Calculated properties

lithium metagallate (LiGaO2) (I-42d, tetragonal), (110) facet, d_slab = 6.3 Å / hybrid DFT (HSE06) / ionization energy: 7.34 eV
ZrCuAl(11-20) surface (P-6m2, hexagonal), d_slab = 4.2 Å / DFT (r2SCAN) / surface energy: 1.89 J/m²
Ti4RuFe3 (P4/mmm), (110) surface, 8.4 Å film / DFT (PBEsol) / work function: 4.62 eV
SrCu2O2 (I41/amd), Te substituting for Cu, 1 in 12 / GAM (remark: doubtful: it includes the strain energy of another functional's geometry) / substitution energy: 0.68 eV
laitakarite (Bi4Se3) (R-3m, rhombohedral), point defect In_Bi (6-fold site), site fraction 1/16 / r2SCAN+D3(BJ) / substitution energy: -0.37 eV
Nb3Mo3AgAl (R3, rhombohedral), point defect Ag_Mo⁰, 32-atom supercell, elemental reference states / DFT (PBEsol) / formation energy: 0.45 eV
cubic rhenium(VI) oxide, point defect N_O, 2.08% N doping / DFT (r2SCAN) / density of states within about 0.4 eV of the Fermi level: 0.210 states/eV per atom
YSc4InN6 (P-3m1, trigonal), point defect H_i⁰, periodic cell with 36 atoms / DFT (PBEsol) / calculated widest gap near the Fermi level: 0.292 eV / calculated gap between filled and empty levels: 0.000 eV